Compound, Space group, Theory, Result
Ni3 Rb2 Se4, Fddd, r2SCAN shifted to the HSE06 gap, long-wavelength refractive index 2.52; electronic dielectric constant 6.36; RI at 589 nm 2.93; optical anisotropy Δn in the long-wavelength limit 0.131; birefringence Δn at 589 nm 0.005; threshold energy for direct absorption of 1 per micrometer 2.27 eV
YSc4Ga5, P4/mmm, r²SCAN, computed band gap Eg 0.00 eV
Ir1 Mo3 V4, P4/mmm, r²SCAN, DOS at EF with SOC 0.56 per eV per atom
O27 Sr12 Ti8, P-1, r2SCAN+U, mean Bader charge on strontium atoms 1.60 e; mean Bader charge on titanium atoms 2.26 e; mean Bader charge on oxygen atoms -1.38 e